DFT results

| Formula | Symmetry | Case | Functional | Remark | Result |
|---|---|---|---|---|---|
| non-crystalline In–Ga–Zn oxide with [In]:[Ga]:[Zn] = 3:1:2 | - | O atom (bonded to 2 In and 2 Zn; 3.29 Å from the defect) at interstitial H (charge -1; as a hydroxyl; nearest metals Zn at 2.4 Å, Zn at 2.4 Å, Zn at 2.6 Å, In at 2.6 Å and In at 2.7 Å) | r2SCAN meta-GGA | not checked against measurements; a learned potential made the glass; it may ionize in a larger cell; metals trap two of the electrons, and in HSE06 such forms are almost never as stable as charge +1; without the cell's charged background, about 0.2 eV higher per unit of positive charge; with the core hole its sign may differ | O 1s binding energy shift without final-state effects, relative to the O average in the defect-free film 0.46 eV; initial-state O 1s core-level binding energy shift relative to the same atom in the defect-free structure -0.06 eV |
| gaseous W(C6H6)2 | - | name: bis(benzene)tungsten | ωB97M-V//ωB97X-D3(BJ) | - | W 5d character of the vertically ionized orbital 81 %; W 6s character of the vertically ionized orbital 7 %; H 1s character of the vertically ionized orbital 5 %; rms radius of the hole orbital for vertical ionization 1.6 Å |
| the reaction SiBr2I* → SiBrI* + Br* on Si-terminated NbSi2(10-12) | - | - | rev-vdW-DF2 | not checked against measurements | reaction energy relative to isolated adsorbed species, without coadsorbate interactions -0.42 eV |
| electron-impact fragmentation of IrO2(OH) gas into the positive ion IrO2⁺ and the negative ion OH⁻ | - | - | r2SCAN-D4//ωB97X-D3(BJ) | not checked against measurements | reaction threshold energy from thermochemistry at 0 K 12.65 eV |
| As in place of one Si atom in the top plane of the Si-terminated C49-TiSi2(021) surface | - | axes a < c < b | rev-vdW-DF2 | the real surface would probably be partly covered by its own adatoms | signed vertical distance of As above the clean slab's top atoms 0.09 Å; off-centre displacement of the arsenic atom 0.10 Å; nearest-neighbor As–Si distance 2.42 Å; nearest-neighbor As–Ti distance 2.71 Å; Bader effective charge of As -0.85 e; maximum host-atom displacement 0.03 Å |
| w-aluminum nitride | - | N on the Al site, net magnetization 1 μB (q = -1), 2 μB (q = -2) | r2SCAN meta-GGA | one vibration describes it poorly; from an extrapolated curve; such values missed their lab check | electron–phonon coupling strength (Huang–Rhys factor) in charge state -2, from the geometry of charge state -1 100 |
| pristine (100) surface of TiN | - | reaction WF6 → WF5* + F* at a full inhibitor layer of bis(dimethylamino)dimethylsilane (bound by SiMe2(NMe2)2 → SiC4H12N* + C2H6N*; 1.1 per nm²), less one molecule per cell,, 10 Pa gas pressure, 1.78 nm² cell | transition-state theory on optB88-vdW//r2SCAN+rVV10 | not checked against measurements; its electronic state is in doubt; with estimated vibrations | log10(net TOF / s⁻¹) at 250 °C, without competing reactions 4.1; log10(net TOF / s⁻¹) at 400 °C, without competing reactions 4.1; log10(net TOF / s⁻¹) at 550 °C, without competing reactions 4.0 |
| magnesium oxide | Fm-3m | pair made of a N atom occupying an O lattice site and a Na atom occupying a Mg lattice site, charge +3, C1 symmetry, local vibrational mode: the highest of 3 | r2SCAN meta-GGA | its lab check passed, but had no case like this | isotopic shift in harmonic frequency on replacing the defect's ¹⁴N with ¹⁵N -19.1 1/cm |
| reaction MoHCp(CO)3(g) + 3/4 chd(g) → Mo(s) + 3/4 C6H6(g) + CpH(g) + 3/8 CH2CHCCH(g) + 3/2 CO2(g) | - | chd: 1,3-cyclohexadiene | optB88-vdW//rev-vdW-DF2 | this method missed its lab check, putting depositions too far uphill | ΔE_rxn (electronic) 0.11 eV; ΔG_rxn (200 °C, each gas at 1 bar) -1.03 eV; ΔG_rxn (300 °C, each gas at 1 bar) -1.27 eV; ΔG_rxn (400 °C, each gas at 1 bar) -1.51 eV |
| gas-phase dissociative electron attachment e⁻ + SnCl(OMe) → SnCl + OCH3⁻ | - | - | CCSD(T)//ωB97X-D3(BJ) | not checked against measurements | reaction threshold energy from thermochemistry at 0 K 1.99 eV |
| neutral H atom interacting with a neutral Cd atom in vacuum | - | lowest state found, head-on (180° c.m. scattering), c.m. energies | scalar-relativistic LDA | not checked against measurements | minimum approach distance at an energy of 1 eV 1.268 Å; minimum approach distance at an energy of 3 eV 1.149 Å; minimum approach distance at an energy of 10 eV 0.949 Å; minimum approach distance at an energy of 30 eV 0.735 Å; minimum approach distance at an energy of 100 eV 0.517 Å; minimum approach distance at an energy of 300 eV 0.350 Å |
| gaseous AlH2Et⁻ | - | doublet, anion of: ethyldihydridoaluminium | ωB97X-D3(BJ) | - | ZPE 2.061 eV |